Calculated properties

With r2SCAN on HSE06 geometries, we obtain for zirconium on the aluminum site paired with beryllium on the aluminum site in wurtzite aluminum nitride (charge +1, spin 1/2, about C1 symmetry, nucleus: Be with 3 N at 1.68 to 1.72 Å, part of the defect, 2.61 Å from the atom with the most spin) a ⁹Be isotropic hyperfine interaction constant a of 1.44 MHz, a ⁹Be anisotropic hyperfine parameter b (A∥ = a + 2b) of -0.49 MHz, a beryllium-9 nuclear quadrupole coupling constant (NQCC) of 1.94 MHz and an atomic spin population (Voronoi partitioning) of 0.004 electrons.

Calculations on fluorine on the carbon site paired with beryllium on the silicon site in 4H-silicon carbide (space group #186) (4H polytype, charge 0, spin 1/2, on the hexagonal site of Si and the quasi-cubic site of C, about C1 symmetry, nucleus: Be with 3 C at 1.79 to 1.80 Å, part of the defect, 3.58 Å from the atom with the most spin) with r2SCAN on HSE06 geometries (remark: this charge is never the stable one) yield a ⁹Be isotropic hyperfine interaction constant a of -0.33 MHz, a ⁹Be anisotropic hyperfine parameter b (A∥ = a + 2b) of -0.36 MHz, a beryllium-9 nuclear quadrupole coupling constant (NQCC) of 2.19 MHz and an atomic spin population (Voronoi partitioning) of 0.019 electrons.